{"compound": "SrAgCrSe3", "space_group": "P21/m", "method": "r2SCANh", "theoretical largest E_g near the Fermi energy [eV]": 0.927, "theoretical occupied-unoccupied gap [eV]": 0.927, "largest local magnetic moment (spin contribution) [μ_B]": 3.171}